Computed values

Within HSEsol, a (0001) slab of hexagonal MnPt3 (space group P63/mmc, #194) (film thickness 4.5 Å) is found to have an electronic DOS in a window of about ±0.2 eV centered on the Fermi energy of 0.369 states/eV per atom, a spin polarization near E_F of -2.63 % and a maximum site-projected spin moment of 4.448 μB.
orthorhombic Hf2TaNbGe2 (space group Immm, #71) was studied in rev-vdW-DF2, where its electronic DOS in a window of about ±0.2 eV centered on the Fermi energy equals 0.482 states/eV per atom.
Within r²SCAN+rVV10, orthorhombic Sc3As2S (space group Immm, #71) is found to have an electronic DOS in a window of about ±0.2 eV centered on the Fermi energy of 0.287 states/eV per atom.
Within r²SCAN, the (11-20) surface of TaMoSi2C4 (space group P3m1) (7.8 Å film) is found to have an electronic DOS in a window of about ±0.2 eV centered on the Fermi energy of 0.257 states/eV per atom.
Within LDA, a (111) slab of cubic Ag3ZnIn8 (space group Pm-3m, #221) (film thickness 7.5 Å) (remark: doubtful) is found to have an electronic DOS in a window of about ±0.2 eV centered on the Fermi energy of 0.372 states/eV per atom.
Ru2CoAl2 (space group I4/mmm) was studied in r²SCAN (remark: doubtful), where its electronic DOS in a window of about ±0.2 eV centered on the Fermi energy equals 0.341 states/eV per atom and its spin polarization near E_F equals -1.24 %.
A (010) slab of monoclinic Sr2PdAg (space group P21/m, #11) (film thickness 9.2 Å) was studied in TASK, where its electronic DOS in a window of about ±0.2 eV centered on the Fermi energy equals 0.447 states/eV per atom.
A (001) film of WNiSi (with a thickness of about 10 Å, orientation given in the ordered crystal's own axes) was studied in PBEsol, where its electronic DOS in a window of about ±0.2 eV centered on the Fermi energy equals 0.602 states/eV per atom.
A (110) slab of tetragonal Ta3W2Mo (space group P4/mmm, #123) (film thickness 9.1 Å) was studied in r²SCAN, where its electronic DOS in a window of about ±0.2 eV centered on the Fermi energy equals 0.827 states/eV per atom.
A (100) slab of orthorhombic Y3Ni2Si2 (space group Immm, #71) (film thickness 6.0 Å) was studied in HSE06, where its electronic DOS in a window of about ±0.2 eV centered on the Fermi energy equals 0.557 states/eV per atom.
A (110) film of SrCa2Al (thickness ≈ 8 Å, indices referred to the ordered cell, Sc substituted for the outermost Ca) was studied in rMS-RPBEl, where its electronic DOS in a window of about ±0.2 eV centered on the Fermi energy equals 1.164 states/eV per atom.
A (010) slab of orthorhombic Sc6ZnAl5 (space group Cmmm, #65) (film thickness 14.2 Å) was studied in r²SCAN, where its electronic DOS in a window of about ±0.2 eV centered on the Fermi energy equals 0.509 states/eV per atom.
Within HSE06, the (101) surface of Sc4HfCu5 (space group P4/mmm) (9.4 Å film) is found to have an electronic DOS in a window of about ±0.2 eV centered on the Fermi energy of 0.558 states/eV per atom.
A (110) film of HfTiMoNi (about 9 Å thick) was studied in HSE06, where its electronic DOS in a window of about ±0.2 eV centered on the Fermi energy equals 0.529 states/eV per atom.
A (110) slab of tetragonal Hf5Se4 (space group I4/m, #87) (film thickness 7.3 Å) was studied in HSE06 (remark: doubtful), where its electronic DOS in a window of about ±0.2 eV centered on the Fermi energy equals 0.255 states/eV per atom.
A (10-10) slab of hexagonal Ca2LaGa6 (space group P6/mmm, #191) (film thickness 6.4 Å) was studied in HSE06, where its electronic DOS in a window of about ±0.2 eV centered on the Fermi energy equals 0.712 states/eV per atom.
Within GAM, the (11-20) surface of SrMgZn2Ge2 (space group P-3m1) (6.4 Å film) is found to have an electronic DOS in a window of about ±0.2 eV centered on the Fermi energy of 0.550 states/eV per atom.
Within r²SCAN+rVV10, a (001) slab of cubic In (space group P4132, #213) (film thickness 4.0 Å) is found to have an electronic DOS in a window of about ±0.2 eV centered on the Fermi energy of 0.317 states/eV per atom.
A (100) slab of tetragonal SrHfPt (space group P4/nmm, #129) (film thickness 9.3 Å) was studied in r²SCAN, where its electronic DOS in a window of about ±0.2 eV centered on the Fermi energy equals 1.230 states/eV per atom.
A (001) slab of β-TiCu4 (film thickness 19.2 Å) was studied in BEEF-vdW, where its electronic DOS in a window of about ±0.2 eV centered on the Fermi energy equals 0.514 states/eV per atom.
Within PBEsol, the (110) surface of Fe2PtAl3 (space group P4/mmm) (8.2 Å film) is found to have an electronic DOS in a window of about ±0.2 eV centered on the Fermi energy of 0.683 states/eV per atom, a spin polarization near E_F of -48.82 % and a maximum site-projected spin moment of 1.913 μB.
A (110) slab of tetragonal Y5PtZn4 (space group P4/mmm, #123) (film thickness 10.0 Å) was studied in r²SCAN, where its electronic DOS in a window of about ±0.2 eV centered on the Fermi energy equals 0.860 states/eV per atom.
Within PBEsol, a (11-20) slab of rhombohedral Co3Ni2 (space group R-3m, #166) (film thickness 4.9 Å) is found to have an electronic DOS in a window of about ±0.2 eV centered on the Fermi energy of 1.271 states/eV per atom, a spin polarization near E_F of -69.96 % and a maximum site-projected spin moment of 1.901 μB.
Within HISS, a (11-20) slab of hexagonal ZrCuSn (space group P-6m2, #187) (film thickness 8.8 Å) is found to have an electronic DOS in a window of about ±0.2 eV centered on the Fermi energy of 0.443 states/eV per atom.